{"formula": "reduced-density amorphous InGaZnO4 (ρ = 4.75 g cm⁻³)", "case": "H atom (neighbours Ga at 1.62 Å (which has 3 O), In at 2.19 Å (3 O); nearest O at 2.70 and 2.83 Å) at an O vacancy holding one H (charge 0; as H on metal; the missing O was bonded to 1 In, 1 Ga and 1 Zn; nearest metals In at 1.8 Å, Zn at 2.0 Å, Ga at 2.3 Å, In at 3.7 Å and Zn at 4.1 Å)", "xc": "LAK on r2SCAN geometries", "remark": "not checked against measurements; a learned potential made the glass; this form is never the stable one in HSE06", "isotropic hyperfine coupling a_iso(¹H) [MHz]": 99, "smallest-magnitude principal value of the ¹H hyperfine tensor [MHz]": 89.0, "middle eigenvalue of the ¹H hyperfine matrix (ordered by magnitude) [MHz]": 89.0, "principal value of A(¹H) with the largest magnitude [MHz]": 120}